DFT results

Compound	Space group	Case	Theory	Remark	Result	lab value
HgCdSe2	P-4m2	biaxially strained by +1% in the (001) plane	DFT-r2SCAN	doubtful: so small a gap may close between the k-points	calculated band gap 0.1 eV	-
Al3Sc2YN6	C2	-	PET-OMat-S (machine-learned potential)	-	mean atomic volume 11 Å³ per atom	-
K3PS2Se2	Fmm2	-	DFT-r2SCAN	without LO-TO splitting	maximum zone-center phonon frequency (no LO-TO splitting) 546 1/cm	-
Zr2Hf2S7Se	Cm	-	GLLB-SC	-	harmonic mean of the directional hole effective masses 0.569 mₑ	-
ZnCdCa2Se4	P4/mmm	-	DFT-PBE	-	polycrystalline shear modulus in the Voigt-Reuss-Hill approximation 28.13 GPa; E_Hill 71.64 GPa; elastic stiffness coefficient c11 101.5 GPa; elastic stiffness coefficient c12 26.87 GPa; elastic stiffness coefficient c13 29.35 GPa; elastic stiffness coefficient c33 99.37 GPa	-
AlZnPt6	P4/mmm	-	MACE-MPA-0 (machine-learned potential)	-	mean atomic volume 15 Å³ per atom	-
NiIrLaAs2	P3_221	-	DFT-PBE	-	formation energy from the elements -0.7 eV/atom	-
WZ AlAs	-	cell parameters taken from GaAs	DFT-PBE	-	lowest q = 0 optical phonon frequency ν_opt (minus sign if imaginary) 71.65 1/cm	-
alpha-WC	-	+2.4% shear, axes [1-100] and [11-20]	SevenNet-0 (machine-learned potential)	-	energy relative to the unstrained structure 1.981 meV/atom; τ_shear 2.508 GPa	-
Sb4Si3O12	I-43d	-	DFT (LDA)	-	formation energy from the elements -2.2 eV/atom	-
ilmenite-type LiTaO3	R-3	-	MACE-MPA-0 (machine-learned potential)	-	formation energy from the elements -2.8 eV/atom	LiTaO3 (hexagonal, R3c): formation enthalpy = -1419.2 kJ/mol (298 K)
AgHZnP2O7	P-1	cell parameters taken from NaHZnP2O7	HSE06@PBE	-	calculated band gap 4.5 eV	-